| formula | symmetry | system | method | remark | result |
|---|---|---|---|---|---|
| ordered Hg0.25Cd0.75Se2 | R-3 | temperature: 600, bands: hse06, carriers: electrons, doping: 19 | AMSET without the carriers' screening of phonons (r²SCAN's bands fitted to HSE06's, with spin-orbit coupling) | - | mobility of electrons at 600 K by AMSET 13 cm²/(V s); mobility of electrons at 600 K by AMSET along the second-best axis 14 cm²/(V s); share of polar phonons in the pure crystal's scattering of electrons at 600 K 93 %; rate at which polar phonons scatter electrons in the pure crystal at 600 K 218.2 per ps; mobility with 10¹⁹ electrons per cm³ at 600 K by AMSET 12 cm²/(V s); conductivity with 10¹⁹ electrons per cm³ at 600 K by AMSET 20 S/cm |
| AlMg2SbN4 | I-4 | temperature: 300, mass of: Al, mass: 69.7 | Boltzmann equation in r²SCAN, with Al's mass set to 69.7 | - | share of the lattice thermal conductivity that is tunnelling between modes at 300 K by the Boltzmann equation in r2SCAN, with one element's mass changed 0.16 %; share of the heat-carrying phonons' scattering that is by four-phonon collisions at 300 K by the Boltzmann equation in r2SCAN, with one element's mass changed 1.8 %; free path beyond which half of the heat is carried at 300 K by the Boltzmann equation in r2SCAN, with one element's mass changed 255.6 nm; lattice thermal conductivity along a at 300 K by the Boltzmann equation in r2SCAN, with one element's mass changed 53.26 W/(m K); lattice thermal conductivity along b at 300 K by the Boltzmann equation in r2SCAN, with one element's mass changed 53.26 W/(m K); lattice thermal conductivity along c at 300 K by the Boltzmann equation in r2SCAN, with one element's mass changed 56.79 W/(m K) |
| La4In3 | R-3 | - | PBEsol | - | magnetic moment 0.00 μB/atom |
| Li3La3Te2O12 | Ia-3d | - | HSE06 | - | theoretical band gap 5.11 eV |
| BiLiS2 | I4_1/amd | - | r²SCAN | - | electronic permittivity 15.30; lowest optical vibration at Γ -22 cm⁻¹; highest vibration at Γ, with the longitudinal shift 299 cm⁻¹ |
| MgCdP8 | C2221 | - | r²SCAN+rVV10 | - | magnetic moment 0.00 μB/atom |
| Ta2SiTe4 | P-1 | - | r²SCAN+rVV10 | - | bulk modulus 42 GPa |
| LiYB4 | Cmmm | (221) surface | r²SCAN | - | work function 3.23 eV |
| Al2Fe2As2O9 | Pbam | temperature: 300 | r²SCAN+U | - | share of the heat-carrying phonons' scattering that is by four-phonon collisions at 300 K by the Boltzmann equation in r2SCAN+U 7.0 %; free path beyond which half of the heat is carried at 300 K by the Boltzmann equation in r2SCAN+U 88.6 nm |
| tetragonal InTe | - | - | r²SCAN+rVV10 | - | magnetic moment 0.00 μB/atom |
| Zr12CrAlN16 | P4/mmm | - | r²SCAN | the magnetic order is undecided | largest atomic moment 2.37 μB; magnetisation 0.09 T; size of the spin polarisation at Fermi level 1 %; lead of parallel spins over the best other order -2 meV per magnetic atom |
| Co7ZnB4 | Cmmm | - | r²SCAN | - | largest atomic moment 1.50 μB; magnetisation 0.00 T; size of the spin polarisation at Fermi level 0.00 %; lead of parallel spins over the best other order -10 meV per magnetic atom |
| Rh2Sb | Fm-3m | (111) surface | r²SCAN | - | surface energy 1.47 J/m2 |
| Hf4GaBiSr3Ge3O20 | C2 | - | r²SCAN | - | theoretical band gap 4.18 eV |
| Ba2Ge2Te5 | Pna2_1 | - | r²SCAN+rVV10 | - | bulk modulus 30 GPa |
| OsRuB2 | P-6m2 | - | r²SCAN | - | bulk modulus 349 GPa |
| InSiPSe | R3m | - | HSE06 | - | least vertical distance from the electrons' band to the next, near its edge, in HSE06, up to 5 eV 0.56 eV; limited density-of-states mass of the electrons in HSE06 1.16 mₑ |
| BeGe3O7 | Cmcm | - | r²SCAN | - | shear modulus 69 GPa; Young's modulus 179 GPa |
| ZrScN | P-6m2 | - | r²SCAN+rVV10, for the best-conducting or the mean polarisation | above a zero of ε1 at 0.35 eV that is too damped to count | energy of the lowest plasmon for the best-conducting or the mean polarisation 14.04 eV |
| Bi2Sr2O7 | Imma | - | HSE06 | - | theoretical band gap 1.67 eV |
| Al4HfC4 | P6_3mc | (0001) face | r²SCAN | may be polar | surface energy 1.20 J/m2 |
| Zn4Hg3Se7 | P6_3 | - | r²SCAN | - | volume 25.4 Å³/atom |
| Nb4TiLa4O15 | R-3c | wavelength: 633, thickness: 10 | r²SCAN, from the optical spectrum | - | plasma energy of the free electrons 2.45 eV |
| CrLu2O6 | P4_2/nnm | temperature: 300 | r²SCAN | - | lattice thermal conductivity in its best direction at 300 K by the Boltzmann equation in r2SCAN 5.13 W/(m K); mean lattice thermal conductivity with one isotope of each element at 300 K by the Boltzmann equation in r2SCAN 4.17 W/(m K); share of the heat-carrying phonons' scattering that is by four-phonon collisions at 300 K by the Boltzmann equation in r2SCAN 13.0 %; free path beyond which half of the heat is carried at 300 K by the Boltzmann equation in r2SCAN 13.4 nm; lattice thermal conductivity along a at 300 K by the Boltzmann equation in r2SCAN 5.13 W/(m K); lattice thermal conductivity along b at 300 K by the Boltzmann equation in r2SCAN 5.13 W/(m K) |